{"compound": "monoclinic ZrO2", "space_group": "P21/c", "system": "F on O's site, charge 0, spin 1/2, on the O site with 3 Zr at a mean 2.09 Å, about C1 symmetry, nucleus: Zr with 7 O at 2.07 to 2.29 Å, 3.32 Å from the atom with the most spin", "method": "HSE", "remark": "hardly checked against measurements for such a metal; much of the isotropic part may be the PAW potential's error; the isotropic part is numerically unsure by about 3 MHz; the orbital term is left out, and may be large; the isotropic part lacks core polarization", "⁹¹Zr isotropic hyperfine coupling constant [MHz]": 12.9}